compound; symmetry; system; theory; remark; isotropic ¹⁷⁷Hf hyperfine coupling a [MHz]; axial ¹⁷⁷Hf hyperfine coupling b (A∥ = a + 2b) [MHz]
polar orthorhombic HfO2; Pca21; oxygen–hafnium divacancy, charge -1, spin 1/2, on the O site with 3 Hf at a mean 2.10 Å, about C1 symmetry, nucleus: Hf with 7 O at 2.08 to 2.23 Å, 2.08 Å from the atom with the most spin; DD-PBE0 on HSE06 geometries; "this charge is never the stable one; the electron may be partly the host's own; the isotropic part lacks core polarization"; -16.5; -0.84
Hf1 O4 Zr1; Pc; zirconium vacancy defect, polar orthorhombic phase, Hf and Zr in alternate (001) planes, charge -1, spin 1/2, about C1 symmetry, nucleus: Hf with 7 O at 2.05 to 2.32 Å, 4.18 Å from the atom with the most spin; DD-PBE0 on HSE06 geometries; "the state is in doubt; the isotropic part lacks core polarization"; 1.16; 0.19
hafnon (HfSiO4); -; silicon vacancy defect, charge -2, spin 1, about C2 symmetry, nucleus: Hf with 8 O at 2.05 to 2.27 Å, 2.05 Å from the atom with the most spin, mean of 2 alike; HSE06 hybrid DFT; "this charge is never the stable one; the isotropic part lacks core polarization"; -4.22; 1.35